compound & space group & method & result & lab value \\
\hline
Li2HfF6 & P-31m & PBE & density 4.91 g/cm³; energy above competing phases -50 meV/atom; cohesive energy 5.28 eV/atom & - \\
CaSO$_4$ (calcium sulfate) & R3m, #160 & r2SCAN & density 2.93 g/cm³; energy above competing phases 120 meV/atom; cohesive energy 5.01 eV/atom & CaSO4 (Cmcm): cohesive energy = 2887.8 kJ/mol (298.15 K, enthalpy of atomisation at 298 K); CaSO4 (anhydrite, Cmcm): density = 3 g/cm³ (from specific gravity) \\
half-Heusler lithium zinc arsenide & - & r2SCAN & shear modulus 36.3 GPa; Young's modulus 91 GPa & - \\
RaMnSbAs & P4/nmm & r2SCAN & density 6.73 g/cm³; energy above competing phases 32 meV/atom; cohesive energy 3.39 eV/atom; states at Fermi level 0.08 per eV per atom & - \\